DFT results

| Compound | Space group | Case | Theory | Remark | Result |
|---|---|---|---|---|---|
| SrYAl4 | F-43m, No. 216 | neutral interstitial Sr, 24 atoms/cell | r²SCAN | - | DOS within ~0.4 eV of E_F 0.412 states/eV per atom |
| A15 V3Ir | - | - | WC | - | DOS within ~0.4 eV of E_F 0.852 states/eV per atom |
| HfZr5NbN7 | R3m, No. 160 | neutral Zr vacancy (site 2 of 5), 42 atoms/cell | TM | - | DOS within ~0.4 eV of E_F 0.308 states/eV per atom |
| A15 Mo3Al | Pm-3n, No. 223 | Bi substitutional on Al, on 1 of 8 sublattice sites | rMS-RPBEl | - | DOS within ~0.4 eV of E_F 0.478 states/eV per atom |
| VWPt6 | P-6m2, No. 187 | Zn substitutional on Pt (site 2 of 2), on 1 of 18 sublattice sites | r²SCAN | - | DOS within ~0.4 eV of E_F 0.716 states/eV per atom; spin polarization near E_F 26.33 %; total spin moment m_s of the cell 4.538 Bohr magnetons; largest local magnetic moment (spin contribution) 1.746 Bohr magnetons |
| Hf2TiSe6 | C2/m, No. 12 | - | LDA | - | DOS within ~0.4 eV of E_F 0.242 states/eV per atom |
| HfPt2NiSi4 | Pm, No. 6 | Al substitutional on Si (next to 2 Ni), on 1 of 16 sublattice sites | PBEsol | - | DOS within ~0.4 eV of E_F 0.364 states/eV per atom |
| Hf4Zr3N8 | C2/m | neutral B interstitial, 30-atom cell | r²SCAN | - | DOS within ~0.4 eV of E_F 0.250 states/eV per atom |
| K3ScTa2O9 | P-3m1 | - | MS2 | - | DOS within ~0.4 eV of E_F 0.549 states/eV per atom |
| Ti2CrTa3C6 | C2/m | neutral Cr-on-Ta antisite (site 1 of 2), 24-atom cell | PBEsol | - | DOS within ~0.4 eV of E_F 0.397 states/eV per atom; spin polarization near E_F 19.09 %; total spin moment m_s of the cell 4.957 Bohr magnetons; largest local magnetic moment (spin contribution) 1.644 Bohr magnetons |
| HfTiAuCu | P4mm, No. 99 | Co substitutional on Cu, with 12.5% cobalt | HISS | - | DOS within ~0.4 eV of E_F 0.420 states/eV per atom |
| K2ZrTaO6 | Fm-3m, No. 225 | neutral N interstitial, 30 atoms/cell | r2SCAN+SOC | - | DOS within ~0.4 eV of E_F 0.086 states/eV per atom |
| Zr4RuN2 | Cmcm, No. 63 | - | MS-B86bl | - | DOS within ~0.4 eV of E_F 0.479 states/eV per atom |
| V5S8 | C2/m, No. 12 | Ag substitutional on vanadium (site 3 of 3), on 1 of 10 sublattice sites | PBEsol | doubtful: the cells may be in different spin or electronic states, so their differences needn't come from the stated change | DOS within ~0.4 eV of E_F 0.662 states/eV per atom |
| Ru5CuAl6 | C2/m | - | r2SCAN+SOC | - | DOS within ~0.4 eV of E_F 0.494 states/eV per atom |
| ScCuIn | P63/mmc, No. 194 | neutral interstitial Sc, 36 atoms/cell | PBEsol | - | DOS within ~0.4 eV of E_F 0.678 states/eV per atom |
| PuSi2 | P6/mmm, No. 191 | neutral Si vacancy, 36 atoms/cell | r²SCAN | not the ground state | DOS within ~0.4 eV of E_F 1.045 states/eV per atom; spin polarization near E_F 50.52 %; largest local magnetic moment (spin contribution) 5.109 Bohr magnetons |
| Ti2In5 | P4/mbm | Zr substituting for Ti, 25% Zr | WC | - | DOS within ~0.4 eV of E_F 0.655 states/eV per atom |
| La3RhIn3Si2 | P31m, No. 157 | - | r2SCAN+SOC | - | DOS within ~0.4 eV of E_F 0.395 states/eV per atom |
| Zr3Ti2Pt3 | P63/mcm, No. 193 | - | v2-sregTM | - | DOS within ~0.4 eV of E_F 1.021 states/eV per atom |
| MgY2Ag | Fm-3m, No. 225 | neutral Ag vacancy, 32 atoms/cell | PBEsol | - | DOS within ~0.4 eV of E_F 1.101 states/eV per atom |
| LaAg3Al2 | P6/mmm, No. 191 | - | HSE06 | - | DOS within ~0.4 eV of E_F 0.461 states/eV per atom |
| bcc Cr | - | - | HSE06 | - | DOS within ~0.4 eV of E_F 0.430 states/eV per atom |
| Mg4Au2Zn | R-3m, No. 166 | In substitutional on Zn, on 1 of 7 sublattice sites | HSE06 | - | DOS within ~0.4 eV of E_F 0.251 states/eV per atom |
| Ti8GaC4 | C2/m, No. 12 | - | LDA | - | DOS within ~0.4 eV of E_F 0.636 states/eV per atom |
| CoPt4Ni3Si8 | Pm, No. 6 | neutral antisite Co on the Pt sublattice (site 4 of 4), 32 atoms/cell | HISS | - | DOS within ~0.4 eV of E_F 0.180 states/eV per atom |
| ordered Zr1.5Ti0.5CSn | P3m1, No. 156 | - | optB88-vdW | - | DOS within ~0.4 eV of E_F 0.442 states/eV per atom |
| Au3Ag7Sn | P3m1, No. 156 | neutral Ag vacancy (next to 7 Ag, 2 Au and 2 Sn), 33 atoms/cell | HSE12 | - | DOS within ~0.4 eV of E_F 0.226 states/eV per atom |
| Hf2CSn | R-3m, No. 166 | neutral Hf vacancy, 28 atoms/cell | r2SCAN+SOC | - | DOS within ~0.4 eV of E_F 0.314 states/eV per atom |
| Rh2PdSn | I4/mmm, No. 139 | - | r²SCAN | - | DOS within ~0.4 eV of E_F 1.067 states/eV per atom |
| Zr6CoSn2 | P-62m, No. 189 | neutral antisite Zr on the Sn sublattice, 27 atoms/cell | TM | - | DOS within ~0.4 eV of E_F 1.023 states/eV per atom |
| Pt2Ni8Ga | C2/m, No. 12 | - | HSEsol | - | DOS within ~0.4 eV of E_F 0.356 states/eV per atom; spin polarization near E_F -32.34 %; largest local magnetic moment (spin contribution) 1.066 Bohr magnetons |